Co(0001) (clean surface), surface Co atom (bonded to 9 Co, and to Ge of the adsorbate; level with the adsorbate-free surface's top heavy atom) beside the adsorbed product of the step GeH4 → GeH3* + H*, coverage = 1.19/nm2
functional: PBEsol ΔSCF on r2SCAN+rVV10 geometries
remark: its lab check passed, but had no case like this; the product may have lower forms; about the mean of a spin-split line
core-level Co 2p3/2 binding-energy shift (relative to the substrate's own line): -0.17 eV